AM05 run on ZnAgCuSiS₄ in I4̄ (remark: doubtful: it includes the strain energy of another functional's geometry) finished: enthalpy of mixing ΔH_mix from the I4̄ end members Cu₂ZnSiS₄ and Ag₂ZnSiS₄ = -0.751 meV/atom